Computed values

FeCo4Al5 (110) in P4/mmm, No. 123, 8.0 Å thick film
functional: GGA-PBEsol
avg. NN distance r_NN: 2.407 Å
separation of the film's two opposite outermost atomic planes: 6.385 Å
minimum interatomic distance: 2.376 Å

YScIrZn, (110)-oriented slab, around 10 angstroms thick, outermost scandium swapped out for zirconium
functional: GGA-PBEsol
avg. NN distance r_NN: 2.707 Å
thickness between the outermost atoms: 7.948 Å
substituent–host nearest-neighbor distance in the film: 2.619 Å

Hg2Zn2SeTe3 (11-20) in P3m1, No. 156, 10.9 Å thick film
functional: r²SCAN
avg. NN distance r_NN: 2.626 Å
separation of the film's two opposite outermost atomic planes: 9.704 Å
minimum interatomic distance: 2.565 Å

GaSnTe in R-3m, No. 166, 2D sheet, 1L
functional: r²SCAN+D3(BJ)
avg. NN distance r_NN: 2.651 Å
thickness between the outermost atoms: 8.648 Å
a: 4.296 Å

Mn3Rh, (111)-oriented slab, around 8 angstroms thick, outermost manganese swapped out for iron
functional: GGA-PBEsol
remark: doubtful
avg. NN distance r_NN: 2.429 Å
thickness between the outermost atoms: 6.279 Å
substituent–host nearest-neighbor distance in the film: 2.407 Å

SnPt2S2Se4 in C2/m, sheet, 1 layer
functional: HSE06+D3
avg. NN distance r_NN: 2.450 Å
thickness between the outermost atoms: 2.915 Å
a: 3.669 Å
b: 18.97 Å

TaNb2C2 (11-20) in R-3m, No. 166, 9.4 Å thick film
functional: r²SCAN
avg. NN distance r_NN: 2.113 Å
separation of the film's two opposite outermost atomic planes: 7.781 Å
minimum interatomic distance: 2.027 Å

Ca2Au2PSb (11-20) in P3m1, No. 156, 8.9 Å thick film
functional: GGA-PBEsol
avg. NN distance r_NN: 2.652 Å
separation of the film's two opposite outermost atomic planes: 8.099 Å
minimum interatomic distance: 2.430 Å

Ni4Au3 (100) in I4/mmm, No. 139, 4.1 Å thick film
functional: GGA-PBEsol
avg. NN distance r_NN: 2.437 Å
separation of the film's two opposite outermost atomic planes: 3.656 Å
minimum interatomic distance: 2.236 Å

InSnBi (11-20) in P3m1, No. 156, 8.5 Å thick film
functional: r²SCAN
avg. NN distance r_NN: 3.079 Å
separation of the film's two opposite outermost atomic planes: 6.841 Å
minimum interatomic distance: 3.013 Å

CsYbI3 (001) in Pnma, No. 62, 8.3 Å thick film
functional: GGA-PBEsol
avg. NN distance r_NN: 3.131 Å
separation of the film's two opposite outermost atomic planes: 7.567 Å
minimum interatomic distance: 2.937 Å

LiTlCl4 in C2/m, No. 12, 2D sheet, 1L
functional: HSE06+D3
avg. NN distance r_NN: 2.498 Å
thickness between the outermost atoms: 2.950 Å
a: 3.877 Å
b: 6.373 Å

KTlCdSnTe4 (001) in I222, No. 23, 12.7 Å thick film
functional: HSE
avg. NN distance r_NN: 2.987 Å
separation of the film's two opposite outermost atomic planes: 11.80 Å
minimum interatomic distance: 2.749 Å

InMnI3 in C2/m, (110) surface, 8.5 Å film
functional: GGA-PBEsol
remark: not the ground state
avg. NN distance r_NN: 2.775 Å
separation of the film's two opposite outermost atomic planes: 6.925 Å
minimum interatomic distance: 2.595 Å

Ba2SnTe3 (001) in C2/c, No. 15, 13.6 Å thick film
functional: HSE
avg. NN distance r_NN: 3.134 Å
separation of the film's two opposite outermost atomic planes: 12.16 Å
minimum interatomic distance: 2.927 Å

ScZrIrAg (110) in F-43m, No. 216, 7.0 Å thick film
functional: r²SCAN
avg. NN distance r_NN: 2.780 Å
separation of the film's two opposite outermost atomic planes: 4.908 Å
minimum interatomic distance: 2.616 Å

SrZnBiSb (100) in I4/mmm, No. 139, 6.7 Å thick film
functional: r²SCAN
avg. NN distance r_NN: 2.968 Å
separation of the film's two opposite outermost atomic planes: 4.938 Å
minimum interatomic distance: 2.621 Å

Ni5In (100) in Cmmm, No. 65, 5.5 Å thick film
functional: GGA-PBEsol
avg. NN distance r_NN: 2.437 Å
separation of the film's two opposite outermost atomic planes: 4.167 Å
minimum interatomic distance: 2.340 Å

NpPd3 in P63/mmc, (0001) surface, 16.5 Å film
functional: GGA-PBEsol
avg. NN distance r_NN: 2.821 Å
separation of the film's two opposite outermost atomic planes: 14.40 Å
minimum interatomic distance: 2.779 Å

Fe2Co3Ni4 (100) in C2/m, No. 12, 10.0 Å thick film
functional: r²SCAN
avg. NN distance r_NN: 2.421 Å
separation of the film's two opposite outermost atomic planes: 9.557 Å
minimum interatomic distance: 2.396 Å

Zr5NO2, (110)-oriented slab, around 10 Å in thickness, indices relative to the ordered structure's axes, outermost O exchanged for C
functional: GGA-PBEsol
avg. NN distance r_NN: 2.164 Å
thickness between the outermost atoms: 8.922 Å
substituent–host nearest-neighbor distance in the film: 2.089 Å

SrPdP (100) in I4_1md, No. 109, 10.5 Å thick film
functional: r²SCAN
avg. NN distance r_NN: 2.611 Å
separation of the film's two opposite outermost atomic planes: 8.720 Å
minimum interatomic distance: 2.324 Å

HfPd8Al2 in Immm, (001) surface, 6.1 Å film
functional: r²SCAN
avg. NN distance r_NN: 2.571 Å
separation of the film's two opposite outermost atomic planes: 4.043 Å
minimum interatomic distance: 2.493 Å

BaSrCuGe, (11-20)-oriented slab, around 9 Å in thickness, indices relative to the ordered structure's axes, outermost Ba exchanged for Ca
functional: GGA-PBEsol
avg. NN distance r_NN: 2.717 Å
thickness between the outermost atoms: 6.432 Å
substituent–host nearest-neighbor distance in the film: 2.947 Å